[LAK ΔSCF on r2SCAN geometries] InGaZnO₄ (amorphous, low density, 5.24 g/cm³), O atom (neighbours Ga at 1.87 Å (which has 4 O), Zn at 1.96 Å (4 O), In at 2.04 Å (5 O)), defect-free, quenched sample 3 (remark: not checked against measurements; a learned potential made the glass): O 1s core-level shift (CLS) from the mean O binding energy in the pristine film = 0.01 eV
[r2SCAN ΔSCF on r2SCAN+rVV10 geometries] a-SiO₂ (4.1 OH/nm²), O atom (in a molecule with no bond to the surface; bonded to H and C; donating an H bond to O) of intact adsorbed CF3COOH, coverage 0.69 per nm² (remark: not checked against measurements; one small patch, and a learned potential made the glass; the surface is metastable, as it has a lower form): ΔBE(O 1s) vs. O bonded to H and C in CF₃COOH(g) = -1.25 eV, initial-state part of the O 1s shift (relative to O bonded to H and C in gaseous CF3COOH) = -0.12 eV, final-state (screening) part of the O 1s shift (relative to O bonded to H and C in gaseous CF3COOH) = -1.13 eV
[PBEsol ΔSCF on HSE06 geometries] non-crystalline HfO₂ layer over a non-crystalline SiO₂ underlayer, O atom (bonded to 1 Si at 1.63 Å and 2 Hf at 2.13 to 2.20 Å; 4.6 Å from the defect's centre; 1.0 Å into the amorphous HfO2 from the interface) at an O vacancy (charge -1; spin moment 1 μB; 3.1 Å into the amorphous SiO2 from the interface) in a stack (remark: atoms' shifts narrowly missed their lab check; one small model of the interface; the mean of any spin-split line): O 1s chemical shift relative to the same atom in the absence of the defect = -0.31 eV
[r2SCAN ΔSCF] amorphous mixed oxide of indium, gallium and zinc in the atomic proportions 3:1:2, O atom (neighbours In at 2.12 Å (which has 4 O), In at 2.17 Å (5 O), Zn at 2.18 Å (4 O), In at 2.22 Å (5 O); 2.54 Å from the defect) at interstitial H (charge -1; as H on metal; nearest metals Zn at 1.8 Å, In at 1.8 Å, Ga at 2.3 Å, Zn at 2.6 Å and In at 3.5 Å) (remark: not checked against measurements; a learned potential made the glass; usually not the lowest form at this charge; without the cell's charged background, about 0.2 eV higher per unit of positive charge): O 1s core-level shift (CLS) from the mean O binding energy in the pristine film = -0.27 eV
[PBEsol ΔSCF on r2SCAN geometries] MIM structure with a monoclinic HfO₂(010) dielectric and TiN(001) electrodes, O atom (bonded to 3 Hf at 2.10 to 2.21 Å and 1 Ti at 2.23 Å; 2.1 Å into the monoclinic HfO2(010) from the electrode's outer plane) in a stack (remark: atoms' shifts narrowly missed their lab check; one small model of the interface; the stack has a lower, rebuilt form; the shift's zero is unsure by a few tenths of an eV): oxygen 1s binding energy minus its average over the monoclinic HfO₂(010) region 3 to 5.5 Å away from the metal = 0.23 eV, initial-state component of the O 1s binding-energy shift, referenced to the average peak position in m-HfO₂(010) between 3 and 5.5 Å from the metal = 0.44 eV, final-state contribution to the O 1s core-level shift relative to the mean line 3 to 5.5 Å from the metal in monoclinic HfO₂(010) = -0.21 eV
[r2SCAN ΔSCF] bixbyite In2O3 (space group Ia-3), Si on In's site, charge +1, on the In site with 6 O at 2.18 Å, atom: O with 1 Si at 1.86 Å and 3 In at 2.22 to 2.31 Å, 1.9 Å from the defect (remark: such values missed their lab check): O 1s XPS chemical shift relative to the defect-free host = 0.51 eV, initial-state component of the oxygen 1s XPS chemical shift, referenced to the defect-free host = 0.36 eV, final-state relaxation contribution to the O 1s BE shift from the perfect-lattice value = 0.15 eV
[r2SCAN ΔSCF on r2SCAN+rVV10 geometries] Si(100)-(2×1), with one NH2 and one H on each dimer, and every NH2 on the same side of the row, O atom (in H2O, which has no bond to the surface; bonded to 2 H; accepting an H bond from N, donating an H bond to N) of reacted H2O2 (split into H2O (with no bond to the surface) and O (on Si)), coverage 0.85 per nm² (remark: not checked against measurements; other products may be lower): BE(O 1s) − BE(O 1s of O bonded to H and O in gaseous H₂O₂) = -4.35 eV, initial-state part of the O 1s shift (relative to O bonded to H and O in gaseous H2O2) = -2.68 eV, final-state (screening) part of the O 1s shift (relative to O bonded to H and O in gaseous H2O2) = -1.67 eV
[HSE06 ΔSCF on r2SCAN geometries] monoclinic HfO₂, hafnium-site gold (Au_Hf), charge -3, atom: O with 2 Hf at 1.99 to 2.17 Å, 1 Au at 2.01 Å and 2 O at 2.42 to 2.58 Å, 2.0 Å from the defect (remark: such values missed their lab check): O 1s binding energy shift with respect to the corresponding site in the pristine bulk = -0.68 eV, ΔE_B(O 1s) relative to the perfect-crystal O site average = -0.94 eV
[HSE06 ΔSCF] Al₂O₃-covered, indium-terminated InP(001), O atom (bonded to 4 Al at 1.77 to 2.28 Å; 4.8 Å into the amorphous Al2O3 from the interface) in a stack (remark: atoms' shifts narrowly missed their lab check; one small model of the interface): O 1s XPS peak shift towards higher binding energy from the average position inside the amorphous Al₂O₃ = -0.36 eV